{"formula": "ordered W0.5Mo0.5Ni", "sg": "P4/mmm, no. 123", "xc": "GGA-PBEsol", "lowest optical phonon frequency at Γ (imaginary shown as negative) [cm^-1]": 120.0}
{"formula": "ScAuAg", "sg": "I4mm", "xc": "GGA-PBEsol", "lowest optical phonon frequency at Γ (imaginary shown as negative) [cm^-1]": 115.0}